First-principles data

[r2SCAN+rVV10] Cs(NH3)OH (space group No. 14): shortest O–H bond length = 0.97 angstrom, shortest N–H bond length = 1.03 angstrom, shortest Cs–O bond length = 2.96 angstrom
[DFT (r2SCAN)] Hf3O3N2 (space group No. 36): shortest Hf–N bond length = 2.03 angstrom, shortest Hf–O bond length = 2.03 angstrom
[r2SCAN+rVV10] LiUSb2S6 (space group No. 14): shortest Sb–S bond length = 2.53 angstrom, shortest Li–S bond length = 2.58 angstrom, shortest U–S bond length = 2.59 angstrom
[DFT (r2SCAN)] ordered Ba0.0625Sr0.9375 (space group No. 123): d_NN(Sr–Sr) = 4.32 angstrom, shortest Ba–Sr bond length = 4.33 angstrom
[r2SCAN+rVV10] Zn(O2)Cl2 (space group P-1): d_NN(O–O) = 1.21 angstrom, shortest Zn–Cl bond length = 2.45 angstrom
[r2SCAN+rVV10] dysprosium tribromide (DyBr3) (space group No. 12): shortest Dy–Br bond length = 2.79 angstrom
[r2SCAN+U] CrV(P2O7)2 (space group No. 1): shortest P–O bond length = 1.48 angstrom, shortest V–O bond length = 1.82 angstrom, shortest Cr–O bond length = 1.96 angstrom
[r2SCAN+rVV10] KNa2SbSe4 (space group No. 121): shortest Sb–Se bond length = 2.49 angstrom, shortest Na–Se bond length = 2.85 angstrom, shortest K–Se bond length = 3.51 angstrom
[DFT (r2SCAN)] MoRh6Pt (space group No. 123): shortest Mo–Rh bond length = 2.67 angstrom, d_NN(Rh–Rh) = 2.67 angstrom, shortest Rh–Pt bond length = 2.71 angstrom
[r2SCAN+U+rVV10] Cs3VCl6 (space group No. 14): shortest V–Cl bond length = 2.40 angstrom, shortest Cs–Cl bond length = 3.27 angstrom
[DFT (r2SCAN)] Hf5Ga3 (space group No. 193): shortest Hf–Ga bond length = 2.73 angstrom
[DFT (r2SCAN)] Y3Cu3Al (space group No. 12): shortest Cu–Al bond length = 2.45 angstrom, d_NN(Cu–Cu) = 2.47 angstrom, shortest Y–Cu bond length = 2.93 angstrom
[DFT (r2SCAN)] ThMnPN (space group No. 129): shortest Th–N bond length = 2.33 angstrom, shortest Mn–P bond length = 2.44 angstrom
[DFT (r2SCAN)] YFeNi4 (space group P-6m2): d_NN(Ni–Ni) = 2.40 angstrom, shortest Fe–Ni bond length = 2.41 angstrom, shortest Y–Fe bond length = 2.85 angstrom
[DFT (r2SCAN)] CaNi6Ge4 (space group No. 187): shortest Ni–Ge bond length = 2.34 angstrom, shortest Ca–Ge bond length = 2.92 angstrom
[DFT (r2SCAN)] Mg2Pt4Al3 (space group No. 64): shortest Pt–Al bond length = 2.45 angstrom, shortest Mg–Pt bond length = 2.86 angstrom